According to rev-vdW-DF2, the reaction Ru(EtCp)* + H* → Ru* + EtCpH* on Ru(0001) (EtCpH: 1-ethylcyclopentadiene) (remark: this method missed its lab check; the saddle has no imaginary mode on a rigid slab; the saddle is only one stage's, and another may be higher; DFT didn't follow the whole path) has an activation energy relative to the separately adsorbed reactants of 1.62 eV.